Simulation summary

MACE-MPA-0+D3(BJ) (machine-learned potential) gives ordered AgIn0.5Al0.5O2 in P-6m2, #187 a c44 of 21.61 GPa.
DFT (r2SCAN) predicts that NbTa2C3 in P-6m2, #187 (-3% [0001] uniaxial strain) has a V/N of 12.9 Å³ per atom.